Computed values

Task: estimate the r2SCAN+U result for Cs₃Fe₂F₉ (cesium iron fluoride) in P6₃/mmc.
Answer: average atomic basin volume of cesium from Bader analysis 33.9 Å³, average atomic basin volume of iron from Bader analysis 7.5 Å³ and average atomic basin volume of fluorine from Bader analysis 15.5 Å³

Task: estimate the r2SCAN+rVV10 result for LaAsTe in P4/nmm.
Answer: average atomic basin volume of lanthanum from Bader analysis 21.5 Å³, average atomic basin volume of arsenic from Bader analysis 26.8 Å³ and average atomic basin volume of tellurium from Bader analysis 36.4 Å³

Q: What does r2SCAN give for FeK₂P₂S₆ in P2₁/c?
A: The average atomic basin volume of potassium from Bader analysis is 22.6 Å³, the average atomic basin volume of iron from Bader analysis is 11.5 Å³, the average atomic basin volume of phosphorus from Bader analysis is 10.8 Å³ and the average atomic basin volume of sulfur from Bader analysis is 32.0 Å³.

Task: estimate the r2SCAN result for La₂Ni₃IrSi₄ (lanthanum nickel iridium silicide) in P4̄m2.
Answer: average atomic basin volume of lanthanum from Bader analysis 19.6 Å³, average atomic basin volume of nickel from Bader analysis 14.4 Å³, average atomic basin volume of iridium from Bader analysis 22.9 Å³ and average atomic basin volume of silicon from Bader analysis 14.7 Å³

Task: estimate the r2SCAN result for VCoSi (vanadium cobalt silicide) in P2₁/m.
Answer: average atomic basin volume of vanadium from Bader analysis 9.9 Å³, average atomic basin volume of cobalt from Bader analysis 12.4 Å³ and average atomic basin volume of silicon from Bader analysis 13.3 Å³

Q: What does r2SCAN+U give for MnMoO₃(SeO₃)·H₂O in P1̄?
A: The average atomic basin volume of manganese from Bader analysis is 10.0 Å³, the average atomic basin volume of molybdenum from Bader analysis is 9.2 Å³, the average atomic basin volume of hydrogen from Bader analysis is 1.7 Å³, the average atomic basin volume of selenium from Bader analysis is 15.5 Å³ and the average atomic basin volume of oxygen from Bader analysis is 15.0 Å³.

Task: estimate the r2SCAN result for Hf₄CuGe (hafnium copper germanide) in I422.
Answer: average atomic basin volume of hafnium from Bader analysis 18.4 Å³, average atomic basin volume of copper from Bader analysis 18.0 Å³ and average atomic basin volume of germanium from Bader analysis 21.7 Å³

Task: estimate the r2SCAN result for intermetallic Ti₇Bi₄ in C2/m.
Answer: average atomic basin volume of titanium from Bader analysis 14.3 Å³ and average atomic basin volume of bismuth from Bader analysis 33.8 Å³

Task: estimate the r2SCAN result for Ba6PtTi5O18 in P3m1.
Answer: average atomic basin volume of barium from Bader analysis 21.4 Å³, average atomic basin volume of platinum from Bader analysis 12.0 Å³, average atomic basin volume of titanium from Bader analysis 6.9 Å³ and average atomic basin volume of oxygen from Bader analysis 12.6 Å³

Task: estimate the r2SCAN result for Ru₂AuO₃F₆ in Cm.
Answer: average atomic basin volume of gold from Bader analysis 22.6 Å³, average atomic basin volume of ruthenium from Bader analysis 9.8 Å³, average atomic basin volume of oxygen from Bader analysis 13.7 Å³ and average atomic basin volume of fluorine from Bader analysis 14.2 Å³

Task: estimate the r2SCAN result for intermetallic CaLaMg in I4mm.
Answer: average atomic basin volume of calcium from Bader analysis 20.5 Å³, average atomic basin volume of lanthanum from Bader analysis 43.7 Å³ and average atomic basin volume of magnesium from Bader analysis 40.0 Å³

Q: What does r2SCAN+rVV10 give for intermetallic Hf₃TiBi₄ in Pmmn?
A: The average atomic basin volume of hafnium from Bader analysis is 18.5 Å³, the average atomic basin volume of titanium from Bader analysis is 14.0 Å³ and the average atomic basin volume of bismuth from Bader analysis is 34.6 Å³.

Q: What does r2SCAN give for intermetallic Y₂Pd₄Zn₃ in Cmce?
A: The average atomic basin volume of yttrium from Bader analysis is 15.3 Å³, the average atomic basin volume of palladium from Bader analysis is 21.3 Å³ and the average atomic basin volume of zinc from Bader analysis is 14.0 Å³.

Q: What does r2SCAN give for Ba₇SiO₁₃B₃Br in P6₃mc?
A: The average atomic basin volume of barium from Bader analysis is 23.4 Å³, the average atomic basin volume of silicon from Bader analysis is 2.8 Å³, the average atomic basin volume of boron from Bader analysis is 1.7 Å³, the average atomic basin volume of oxygen from Bader analysis is 15.6 Å³ and the average atomic basin volume of bromine from Bader analysis is 35.1 Å³.

Task: estimate the r2SCAN result for intermetallic CaPd₄Zn₂Ga in R3̄m.
Answer: average atomic basin volume of calcium from Bader analysis 13.4 Å³, average atomic basin volume of palladium from Bader analysis 20.0 Å³, average atomic basin volume of zinc from Bader analysis 13.9 Å³ and average atomic basin volume of gallium from Bader analysis 11.6 Å³

Task: estimate the r2SCAN result for CuLaAsP in Imm2.
Answer: average atomic basin volume of lanthanum from Bader analysis 21.1 Å³, average atomic basin volume of copper from Bader analysis 13.7 Å³, average atomic basin volume of arsenic from Bader analysis 24.2 Å³ and average atomic basin volume of phosphorus from Bader analysis 22.7 Å³

Task: estimate the r2SCAN+rVV10 result for C₁₄H₁₄N₂O₃ in P1̄.
Answer: average atomic basin volume of carbon from Bader analysis 8.9 Å³, average atomic basin volume of hydrogen from Bader analysis 6.0 Å³, average atomic basin volume of oxygen from Bader analysis 16.1 Å³ and average atomic basin volume of nitrogen from Bader analysis 12.6 Å³

Q: What does r2SCAN give for intermetallic HfIrAl₂ in Cmcm?
A: The average atomic basin volume of hafnium from Bader analysis is 14.8 Å³, the average atomic basin volume of iridium from Bader analysis is 33.4 Å³ and the average atomic basin volume of aluminum from Bader analysis is 9.4 Å³.

Q: What does r2SCAN give for Na6AgCl8 in Fm-3m?
A: The average atomic basin volume of sodium from Bader analysis is 9.1 Å³, the average atomic basin volume of silver from Bader analysis is 16.7 Å³ and the average atomic basin volume of chlorine from Bader analysis is 34.0 Å³.

Task: estimate the r2SCAN result for intermetallic Nb₅Rh₄Ir in P4/mmm.
Answer: average atomic basin volume of niobium from Bader analysis 13.4 Å³, average atomic basin volume of rhodium from Bader analysis 17.7 Å³ and average atomic basin volume of iridium from Bader analysis 18.9 Å³

Q: What does r2SCAN+rVV10 give for C7H5I2O2Re in C2/m?
A: The average atomic basin volume of rhenium from Bader analysis is 15.1 Å³, the average atomic basin volume of hydrogen from Bader analysis is 6.2 Å³, the average atomic basin volume of carbon from Bader analysis is 10.3 Å³, the average atomic basin volume of oxygen from Bader analysis is 20.7 Å³ and the average atomic basin volume of iodine from Bader analysis is 47.2 Å³.

Task: estimate the r2SCAN result for intermetallic RhPtAg in P4/nmm.
Answer: average atomic basin volume of rhodium from Bader analysis 13.6 Å³, average atomic basin volume of platinum from Bader analysis 16.8 Å³ and average atomic basin volume of silver from Bader analysis 15.6 Å³

Q: What does r2SCAN+rVV10 give for NaLiNbBr₆ (sodium lithium niobium bromide) in P3̄1c?
A: The average atomic basin volume of sodium from Bader analysis is 9.6 Å³, the average atomic basin volume of lithium from Bader analysis is 3.8 Å³, the average atomic basin volume of niobium from Bader analysis is 13.3 Å³ and the average atomic basin volume of bromine from Bader analysis is 36.8 Å³.

Q: What does r2SCAN+U give for Co3Mn2Cr3O16 in Cm?
A: The average atomic basin volume of cobalt from Bader analysis is 6.8 Å³, the average atomic basin volume of manganese from Bader analysis is 6.8 Å³, the average atomic basin volume of chromium from Bader analysis is 6.8 Å³ and the average atomic basin volume of oxygen from Bader analysis is 11.6 Å³.